First-principles data

1. underdense amorphous InGaZnO4 of density 5.24 g/cm³, O atom (bonded to 2 Ga and 1 Zn at 1.80 to 1.95 Å), defect-free, melt-quenched sample 2: HSE06 on r2SCAN geometries (remark: such values missed their lab check; a learned potential made the glass) ¹⁷O quadrupole coupling C_Q (eQV_zz/h) 5.19 MHz